Calculations on mercury at the silicon position (Hg<sub>Si</sub>) in zinc-blende SiGe (ordered alloy, near-C3v defect with charge q = 0 and electron spin S = 1) with DD-PBE0 on HSE06 geometries (remark: the ground state is unsure) yield a net spin on all the Ge atoms of 1.16 electrons, a net spin on all the Hg atoms of 0.20 electrons and a net spin on all the Si atoms of 0.64 electrons.

With PBEsol, we obtain for V migration by the vacancy mechanism in Nb [Im-3m] (path: the lowest for long-range travel, on Nb's site, paired with a vacancy of Nb) (remark: this method makes the host too soft in shear; an unconfirmed saddle; this method missed its lab check) a slope of the migration barrier with tensile biaxial strain in the (110) plane (minimum over orientations) of -64 meV/%, a slope of the migration barrier with tensile biaxial strain in the (110) plane (maximum over orientations) of 50 meV/% and a slope of the migration barrier with tensile strain under uniaxial stress along [100] of -4 meV/%.

With rev-vdW-DF2, we obtain for a 6-layer stack of WS<sub>2</sub> in AbA BcB CaC AbA BcB AbA stacking (sites labeled bottom to top, uppercase for anions and lowercase for cations) (remark: not checked against measurements) a valence band maximum relative to the vacuum above of -5.346 eV and a conduction band minimum relative to the vacuum above of -4.358 eV.

With B3LYP-D4/C-PCM, we obtain for the intermediate in the aqueous cleavage of the Ge-Si bond of Ge(OH)3-SiH3 (a cluster model of SiGe) by F⁻ with NH4⁺ (3 further explicit waters, etchant at 1 mol/L, its parts already together, associative path; at this point: adduct) a Ge-Si distance (bond to the leaving group) of 2.388 Å, a Ge-F distance (new bond) of 2.067 Å and an angle between the new bond and the bond to the leaving group of 83 degrees.

With rev-vdW-DF2, we obtain for Ti(CH<sub>3</sub>) on the mixed silicon/titanium-terminated Ti<sub>5</sub>Si<sub>3</sub> (0001) surface (remark: this method missed its lab check; the program warned about an electronic state) a formation energy (against Ti(s), CH4(g) and H2(g)) of -0.20 eV.

Calculations on an O atom (bonded to 2 In and 2 Zn; 2.81 Å from the defect) at two interstitial H from a split H2 (charge 0; as one H on metal and a hydroxyl; the metals nearest to either H are Zn at 1.7 Å, In at 2.1 Å, In at 2.6 Å, In at 2.8 Å and In at 2.9 Å) in amorphous In-Zn-O with In:Zn = 2:1 with LAK on r²SCAN geometries (remark: such values missed their lab check; a learned potential made the glass) yield a quadrupole coupling C_Q of ¹⁷O of 2.57 MHz.

Calculations on the reaction CoCp(CO)2* → CoCp(CO)* + CO* on Co/Si-terminated CoSi(100) precovered with 20.5 Co per nm² (supercell area of 1.56 nm²) with rev-vdW-DF2 (remark: this method missed its lab check on clean surfaces' barriers; no saddle was found on the path) yield an energy of the proposed path's top relative to the gas-phase reactant of -3.32 eV.

Calculations on *Co(CH<sub>3</sub>C(O)CC(CH<sub>3</sub>)O)(acac) → *Co(acac) + *CH<sub>3</sub>C(O)CC(CH<sub>3</sub>)O over CoSi<sub>2</sub>(110) (Co/Si termination, acac = acetylacetonate) (acac: acetylacetonate) with harmonic transition-state theory on optB88-vdW//rev-vdW-DF2 (remark: the same calculation in rev-vdW-DF2 missed its lab check on barriers; the barrier may be too low, as DFT didn't follow the whole path; the barrier may be far too high, as the path may not begin at the reactant's lowest pose) yield a log10 of the forward rate constant in s⁻¹ (200 °C) of 6.7, a log10 of the forward rate constant in s⁻¹ (300 °C) of 7.7 and a log10 of the forward rate constant in s⁻¹ (400 °C) of 8.3.